When the etch step (*O)2Si(CH3)2 + HF(g) → (*O)SiF(CH3)2 + *OH (HF breaking the Si-O back bond) on amorphous SiO$_{2}$ with 4.1 × 10¹⁴ Si-CH$_{3}$ groups/cm² (at the Si that starts bonded to O at 1.64, O at 1.65, C at 1.84 and C at 1.85 Å, whose 1.65 Å bond breaks, 1.45 nm² cell) is calculated with HSE06-D3(BJ)//r²SCAN+rVV10 with a ωB97M-V cluster correction (remark: r2SCAN+rVV10 missed its lab check on barriers; may include the release of crowding strain; one patch of a glass that a learned potential made; one site of one small amorphous model), the E$_{a}$ (from the adsorbed state) is 1.43 eV, the transition state energy E$_{TS}$ referenced to the free reactants is 1.04 eV and the E$_{a}$,rev is 1.30 eV. When the reaction H* + H* → H2(g) (recombinative desorption) at the two atoms of one dimer (Si-H and Si-H) on H-covered Si(001)-2×1, strained by +3.0% in its plane (2.51 nm² cell) is calculated with r²SCAN+rVV10 (remark: this method missed its lab check on barriers), the activation energy is 2.67 eV and the E$_{b}$,rev referenced to the adsorbed products is 0.53 eV.